Simulation summary

[r²SCAN] Ca2NiO3Br (space group P4/nmm): net magnetic moment = 0.14 μB/atom
[HSE06] orthorhombic ordered Ge1.5Si1.5C2 (space group Imm2, no. 44): calculated band gap = 0.00 eV
[r²SCAN+D3(BJ)] trigonal WMo2S2Te4 (space group P3m1, no. 156), +1% axial strain in the [11-20] direction: volume = 23.4 Å³/atom
[MN12-SX] tetragonal ScPtAu2 (space group P4/mmm, no. 123): calculated band gap = 0.00 eV
[PBEsol] Au3Pd (space group I4/mmm): elastic Debye temperature = 179.0 K
[AM05] tetragonal ordered Mg0.4Hg0.6S0.8Se0.2 (space group I-4m2, no. 119): formation energy = -0.67 eV/atom
[rVV10] triclinic C4H9NO2Se (space group P-1, no. 2): calculated smallest direct gap = 3.720 eV
[HSE06] RuCu3Al3 (space group R3m), +1% uniaxial strain along [11-20]: volume = 13.8 Å³/atom